DFT results

We ran HSE06 hybrid DFT on Cr substituting for Hf in ordered Hf<sub>0.5</sub>Zr<sub>0.5</sub>O<sub>2</sub> (space group No. 7) (alloy with ordered site occupancies, energetically preferred defect structure taken separately for each charge) (remark: the supercell may bias an open shell's anisotropy; not checked against measurements) and found that its slope of the formation energy with tensile biaxial strain in the (001) plane (charge -2, Fermi level at the valence band top) is -8 meV/% and its slope of the formation energy with tensile strain under uniaxial stress along [100] (charge -2, Fermi level at the valence band top) is 27 meV/%.
When a shorted capacitor of polar (Pca21) Hf0.5Zr0.5O2 (111) between Ru(0001) electrodes (6 cation planes thick, ordered alloy, hcp Ru strained to fit the film, abrupt single-domain model, polarization counted from cubic fluorite, with 1/2 H added for each outermost cation at its top interface, polarized toward the top interface) is calculated with LDA on r²SCAN+rVV10 geometries (remark: not checked against measurements), the out-of-plane electric field in the film (negative if it opposes the polarization) is 0.5 MV/cm.
When Gd,Ta co-doped antipolar orthorhombic Pbca Hf<sub>0.5</sub>Zr<sub>0.5</sub>O<sub>2</sub> with 12.5% Gd and 12.5% Ta on the cation sites (zero pressure, one Hf<sub>12</sub>Zr<sub>12</sub>Gd<sub>4</sub>Ta<sub>4</sub>O<sub>64</sub> SQS) is calculated with HSE06 on r²SCAN+rVV10 geometries (remark: not checked against measurements; 4f levels left out), the highest filled level relative to the polar Pca21 phase's (aligned at the anions) is 0.00 eV and the lowest empty level relative to the polar Pca21 phase's (aligned at the anions) is -0.16 eV.
We ran DFT-LDA on wurtzite Al0.75Sc0.25N with Lu on 8.33% of the cation sites (stress-free, one quasi-random Al32Sc12Lu4N48 cell, single domain) (remark: the same calculation in r2SCAN+rVV10 missed its lab check) and found that its piezoelectric constant d33 is 26.0 pm/V, its piezoelectric constant d31 is -9.6 pm/V, its piezoelectric constant d15 is -2.9 pm/V and its piezoelectric constant d33,f of a clamped film (along c) is 13.10 pm/V.